Within r²SCAN+rVV10//rev-vdW-DF2, Al(C2H5)2Cp adsorbed on Al/Ni-terminated NiAl(110) (remark: the same calculation in rev-vdW-DF2 missed its lab check on binding energies; some starts fell apart, so it may be short-lived) is found to have a ΔG of adsorption at 200 °C and a pressure of 10 Pa, harmonic adsorbate model of -0.25 eV, a ΔG of adsorption at 300 °C and a pressure of 10 Pa, harmonic adsorbate model of 0.06 eV and a ΔG of adsorption at 400 °C and a pressure of 10 Pa, harmonic adsorbate model of 0.37 eV.
Within RPBE//rev-vdW-DF2, adsorbed AlH₂Br on Al-terminated Al₃Ti(110) (remark: the same calculation in rev-vdW-DF2 missed its lab check on binding energies) is found to have a ΔG of adsorption at 200 °C and a pressure of 10 Pa, harmonic adsorbate model of -0.13 eV, a ΔG of adsorption at 300 °C and a pressure of 10 Pa, harmonic adsorbate model of 0.13 eV and a ΔG of adsorption at 400 °C and a pressure of 10 Pa, harmonic adsorbate model of 0.39 eV.
Within optB88-vdW//rev-vdW-DF2, Si2H6 adsorbed on Si-terminated PtSi(011) (axes b < a < c) (remark: the same calculation in rev-vdW-DF2 missed its lab check on binding energies) is found to have a ΔG of adsorption at 200 °C and a pressure of 10 Pa, harmonic adsorbate model of 0.62 eV, a ΔG of adsorption at 300 °C and a pressure of 10 Pa, harmonic adsorbate model of 0.83 eV and a ΔG of adsorption at 400 °C and a pressure of 10 Pa, harmonic adsorbate model of 1.04 eV.
Within rev-vdW-DF2, HCHO adsorbed on Al-terminated γ-TiAl(110) (remark: this method missed its lab check on binding energies) is found to have a ΔG of adsorption at 200 °C and a pressure of 10 Pa, harmonic adsorbate model of -0.82 eV, a ΔG of adsorption at 300 °C and a pressure of 10 Pa, harmonic adsorbate model of -0.55 eV and a ΔG of adsorption at 400 °C and a pressure of 10 Pa, harmonic adsorbate model of -0.29 eV.
Within r²SCAN+rVV10//rev-vdW-DF2, C₂H₄/Mo(111) (remark: the same calculation in rev-vdW-DF2 missed its lab check on binding energies) is found to have a ΔG of adsorption at 200 °C and a pressure of 10 Pa, harmonic adsorbate model of -0.62 eV, a ΔG of adsorption at 300 °C and a pressure of 10 Pa, harmonic adsorbate model of -0.37 eV and a ΔG of adsorption at 400 °C and a pressure of 10 Pa, harmonic adsorbate model of -0.13 eV.
Within RPBE//rev-vdW-DF2, RhCl₃ adsorbed at the Si-terminated (011) face of MnP-structured RhSi, with axes b < a < c (remark: the same calculation in rev-vdW-DF2 missed its lab check on binding energies; some starts fell apart, so it may be short-lived) is found to have a ΔG of adsorption at 200 °C and a pressure of 10 Pa, harmonic adsorbate model of -1.94 eV, a ΔG of adsorption at 300 °C and a pressure of 10 Pa, harmonic adsorbate model of -1.66 eV and a ΔG of adsorption at 400 °C and a pressure of 10 Pa, harmonic adsorbate model of -1.38 eV.
cyclo[C(CH₂CH₃)(SiH₃)CHCHCHCH]* on Ni-terminated δ-Ni₂Si(100) (b < a < c setting) was studied in rev-vdW-DF2 (remark: this method missed its lab check on binding energies), where its ΔG of adsorption at 200 °C and a pressure of 10 Pa, harmonic adsorbate model equals -1.56 eV, its ΔG of adsorption at 300 °C and a pressure of 10 Pa, harmonic adsorbate model equals -1.24 eV and its ΔG of adsorption at 400 °C and a pressure of 10 Pa, harmonic adsorbate model equals -0.93 eV.
Within rev-vdW-DF2, CH₃C(CH₃)NH on Si-terminated hexagonal MoSi₂(101̄1) (remark: this method missed its lab check on binding energies) is found to have a ΔG of adsorption at 200 °C and a pressure of 10 Pa, harmonic adsorbate model of -0.45 eV, a ΔG of adsorption at 300 °C and a pressure of 10 Pa, harmonic adsorbate model of -0.15 eV and a ΔG of adsorption at 400 °C and a pressure of 10 Pa, harmonic adsorbate model of 0.14 eV.
Within optB88-vdW//rev-vdW-DF2, C₂H₆/Ni(111) (remark: the same calculation in rev-vdW-DF2 missed its lab check on binding energies) is found to have a ΔG of adsorption at 200 °C and a pressure of 10 Pa, harmonic adsorbate model of 0.64 eV, a ΔG of adsorption at 300 °C and a pressure of 10 Pa, harmonic adsorbate model of 0.83 eV and a ΔG of adsorption at 400 °C and a pressure of 10 Pa, harmonic adsorbate model of 1.01 eV.
Within r²SCAN+rVV10//rev-vdW-DF2, SiF₄ adsorbed on the Ni/Si termination of NiSi(111) (remark: the same calculation in rev-vdW-DF2 missed its lab check on binding energies) is found to have a ΔG of adsorption at 200 °C and a pressure of 10 Pa, harmonic adsorbate model of 0.80 eV, a ΔG of adsorption at 300 °C and a pressure of 10 Pa, harmonic adsorbate model of 1.01 eV and a ΔG of adsorption at 400 °C and a pressure of 10 Pa, harmonic adsorbate model of 1.22 eV.
Within optB88-vdW//rev-vdW-DF2, N(CH₃)₃ adsorbed on the Al-terminated θ-CuAl₂(001) surface (remark: the same calculation in rev-vdW-DF2 missed its lab check on binding energies) is found to have a ΔG of adsorption at 200 °C and a pressure of 10 Pa, harmonic adsorbate model of 0.25 eV, a ΔG of adsorption at 300 °C and a pressure of 10 Pa, harmonic adsorbate model of 0.50 eV and a ΔG of adsorption at 400 °C and a pressure of 10 Pa, harmonic adsorbate model of 0.74 eV.
Ni(iPr-amd)2 adsorbed on Si-terminated NiSi2(111) (iPr-amd: N,N'-diisopropylacetamidinate) was studied in r²SCAN+rVV10//rev-vdW-DF2 (remark: the same calculation in rev-vdW-DF2 missed its lab check on binding energies), where its ΔG of adsorption at 200 °C and a pressure of 10 Pa, harmonic adsorbate model equals -1.58 eV, its ΔG of adsorption at 300 °C and a pressure of 10 Pa, harmonic adsorbate model equals -1.22 eV and its ΔG of adsorption at 400 °C and a pressure of 10 Pa, harmonic adsorbate model equals -0.86 eV.
Within optB88-vdW//rev-vdW-DF2, TiF₄ on Si-terminated C54-TiSi₂(111) (remark: the same calculation in rev-vdW-DF2 missed its lab check on binding energies) is found to have a ΔG of adsorption at 200 °C and a pressure of 10 Pa, harmonic adsorbate model of 0.78 eV, a ΔG of adsorption at 300 °C and a pressure of 10 Pa, harmonic adsorbate model of 0.99 eV and a ΔG of adsorption at 400 °C and a pressure of 10 Pa, harmonic adsorbate model of 1.20 eV.
Within r²SCAN+rVV10//rev-vdW-DF2, CH₃CH(CH₃)NCH₂ adsorbed on the Al/Co termination of CoAl(110) (remark: the same calculation in rev-vdW-DF2 missed its lab check on binding energies; the slab's lower magnetic state isn't used) is found to have a ΔG of adsorption at 200 °C and a pressure of 10 Pa, harmonic adsorbate model of -1.08 eV, a ΔG of adsorption at 300 °C and a pressure of 10 Pa, harmonic adsorbate model of -0.79 eV and a ΔG of adsorption at 400 °C and a pressure of 10 Pa, harmonic adsorbate model of -0.50 eV.
Al(CH₃CH(CH₂)CH₃)2Cl adsorbed on a (100)-oriented, aluminum-terminated RuAl substrate was studied in optB88-vdW//rev-vdW-DF2 (remark: the same calculation in rev-vdW-DF2 missed its lab check on binding energies), where its ΔG of adsorption at 200 °C and a pressure of 10 Pa, harmonic adsorbate model equals -0.65 eV, its ΔG of adsorption at 300 °C and a pressure of 10 Pa, harmonic adsorbate model equals -0.34 eV and its ΔG of adsorption at 400 °C and a pressure of 10 Pa, harmonic adsorbate model equals -0.04 eV.
CH₂CO/Rh(111) was studied in r²SCAN+rVV10//rev-vdW-DF2 (remark: the same calculation in rev-vdW-DF2 missed its lab check on binding energies; the slab's lower magnetic state isn't used), where its ΔG of adsorption at 200 °C and a pressure of 10 Pa, harmonic adsorbate model equals -0.73 eV, its ΔG of adsorption at 300 °C and a pressure of 10 Pa, harmonic adsorbate model equals -0.46 eV and its ΔG of adsorption at 400 °C and a pressure of 10 Pa, harmonic adsorbate model equals -0.19 eV.